the reaction NH3* → NH2* + H* on Mo(110) precovered with 10.7 O per nm² (1.12 nm² cell) was studied in rev-vdW-DF2 (remark: this method missed its lab check on clean surfaces' barriers; the layer rearranges into a lower form than its reference; the layer has a lower arrangement that the search missed; the barrier may be too high, as the path starts above the reactants' lowest state), where its reverse Ea relative to isolated adsorbed products equals 1.50 eV.
Within transition-state theory on PBE0-D3(BJ) with Lindemann falloff, the gas-phase reaction Rh(EtCp)(chd) → Rh(cyclo[CH2CHCHCHCHCH]) + EtCpH (EtCpH: 1-ethylcyclopentadiene, chd: 1,3-cyclohexadiene) (remark: the same calculation in ωB97M-V missed its lab check on main-group rates; the saddle lies below the separated products; a ground state's spin is unsure) is found to have a log10 of the rate coefficient in s⁻¹ at 300 °C with N2 as bath gas at 100 Pa of -12.5.
Within rev-vdW-DF2//r2SCAN+rVV10, the reaction O-H* + SiH3Cl → O-SiH2Cl* + H2 on amorphous Al2O3 surface bearing 7.2 OH groups per nm² (1.11 nm² supercell) (remark: r2SCAN+rVV10 missed its lab check on barriers; a higher saddle may lie on the way; includes a surface proton's move; one patch of a glass that a learned potential made; other bonds change too; the slab has a lower form) is found to have an activation energy from the adsorbed state of 1.02 eV.
A Pd interstitial defect in beta-Si3N4 (space group P63/m) was studied in DFT-r2SCAN, where its nearest-neighbour Pd–N distance, charge state +2 equals 2.42 Å, its nearest-neighbour Pd–N distance, charge state +1 equals 2.42 Å, its nearest-neighbour Pd–N distance, charge state 0 equals 2.41 Å and its nearest-neighbour Pd–Si distance, charge state -2 equals 2.39 Å.
Within HSE06 on r2SCAN geometries, an O atom (bonded to 2 In and 1 Ga; 3.34 Å from the defect) at an O vacancy (charge 0; the missing O was bonded to 1 In and 2 Ga; nearest metals Ga at 1.6 Å, In at 1.7 Å, Ga at 2.5 Å, Zn at 3.0 Å and Ga at 3.5 Å) in low-density a-InGaZnO4 (ρ = 5.53 g/cm³) (remark: such values missed their lab check; a learned potential made the glass) is found to have a ¹⁷O quadrupole coupling C_Q (eQV_zz/h) of 4.86 MHz.
Within binary-encounter-Bethe (BEB) theory on Hartree-Fock orbitals with an ωB97M-V threshold, gaseous Ta(CF3)Cl4 (name: tetrachloro(trifluoromethyl)tantalum) (remark: not checked against measurements; Hartree-Fock's electronic state may differ from DFT's) is found to have an electron-impact TICS at 100 eV of 18.4 Å², an electron-impact TICS at 200 eV of 15.3 Å², an electron-impact TICS at 500 eV of 9.35 Å² and an electron-impact TICS at 1000 eV of 5.77 Å².
anatase TiO2 with 1 B for Ti and 1 F for O in 8 formula units (lowest arrangement found, stress-free, space group P1, the ideal anatase cell's axes a ≤ b) was studied in DFT-PBEsol (remark: not checked against measurements; includes local shifts around the defects), where its average Ti polar off-centering along a equals 0.008 Å, its average polar shift of Ti in the b direction equals 0.013 Å and its mean Ti polar displacement along the c axis equals 0.036 Å.
aqueous [Ga(C6H5O3)(H2O)4]²⁺ (octahedral, singlet, ligand bound by 1 carbonyl O and 1 phenolic O; ligand, in any protonation state: maltolate) was studied in ωB97M-V/SMD//B3LYP-D4 with 12 explicit outer waters, where its total outer-water charge (IAO) equals 0.61 e.